Computed values

When fluorine replacing oxygen in ilmenite magnesium titanate is calculated with r²SCAN with HSE06 band edges (remark: further charges may be stable), the transition level above valence band (+1/0) is 4.02 eV and the transition level below conduction band (+1/0) is 1.29 eV.
We ran r²SCAN with HSE06 band edges on barium replacing potassium in potassium triniobate [Cmcm, orthorhombic] (remark: further charges may be stable) and found that its unpaired electrons (charge +1) is 0.00 and its unpaired electrons (charge 0) is 1.
When a lithium vacancy in GaLiK2F6 [Fm-3m, cubic] is calculated with DD-RSH-CAM (remark: further charges may be stable), the transition level above valence band (+1/-1) is 3.85 eV and the transition level below conduction band (+1/-1) is 9.60 eV.
We ran r²SCAN+rVV10 with HSE06 band edges on fluorine replacing selenium in Cd3Se2S [Cc, monoclinic] (4a site, fractional coordinates 0.38, 0.25, 0.63, growth limit where the defect forms most readily) and found that its formation energy with Fermi level at valence band top (charge +1) is -0.14 eV, its formation energy with Fermi level at valence band top (charge 0) is 1.53 eV and its formation energy with Fermi level at valence band top (charge -1) is 3.23 eV.
When selenium replacing arsenic in monoclinic silicon arsenide [C2/m, monoclinic] (site multiplicity 4, Wyckoff letter i, coordinates 0.04, 0, 0.32) is calculated with r²SCAN+rVV10 with HSE06 band edges, the zero phonon line (hole capture at charge -1) is 0.77 eV, the relaxation energy (hole capture at charge -1) is 0.39 eV, the mean phonon energy (hole capture at charge -1) is 29 meV, the classical barrier to nonradiative capture (hole capture at charge -1) is 0.09 eV, the emission peak if radiative (hole capture at charge -1) is 0.38 eV and the emission width at 300 K (hole capture at charge -1) is 0.35 eV.
When a (0001) slab of Mg2BaP2 [P-3m1, trigonal] (terminated by half a layer of Ba over P, from the bulk band edges) is calculated with HSE06 (remark: The ionisation energy lies outside the usual range, so it may be wrong), the electron affinity is -0.08 eV.
We ran r²SCAN+rVV10 on a neutral sulfur vacancy in stibnite-type bismuth sulfide (4c site (0.38, 0.25, 0.56), under S-rich conditions) and found that its unrelaxed formation energy is 2.20 eV and its change of net moment is 0.0 μB.
When a pair made of a hafnium vacancy and zirconium replacing hafnium in monoclinic hafnium oxide [P21/c, monoclinic] is calculated with r²SCAN (remark: the host may rearrange around Zr_Hf–v_Hf(-1); the host may rearrange around v_Hf(-1)), the binding energy (positive if they attract) (Zr_Hf(0) + v_Hf(-1) → Zr_Hf–v_Hf(-1)) is 0.09 eV.